MgPd9Sb2 (space group P4/mmm) by DFT (r2SCAN) => real relative permittivity (n² − k²) at 633 nm -4.4, ε2 at 633 nm 32
CaAuGaAl (space group C2/m) by DFT (r2SCAN) => DOS(EF) 0.27 per eV per atom
ScPt2ZnGa2 (space group P-3m1) by DFT (r2SCAN) => electronic density of states N(EF) with SO coupling 0.41 per eV per atom
V3RuIr2 (space group P4/mmm) by DFT (r2SCAN) => atomic volume 14 Å3/atom